{"formula": "cubic caesium lead fluoride", "sg": "Pm-3m", "case": "keeping the CsCaF3 lattice", "xc": "r²SCAN+D3(BJ)", "remark": "doubtful", "harmonic mean of the directional hole effective masses [m₀]": 0.237}